r2SCAN+rVV10 gives F-containing a-Al2O3 after O → 2 F exchange at 5.4 O/nm² (rearranged structure) (surface unit cell of 1.11 nm²) (remark: a rebuilt layer, which a real surface needn't reach; from a provisional projection; one patch of a glass that a learned potential made) a mean F-Al ICOHP for added F bonded to 2 Al of -5.07 eV and a mean F-Al bond order (ICOBI) for added F bonded to 2 Al of 0.38.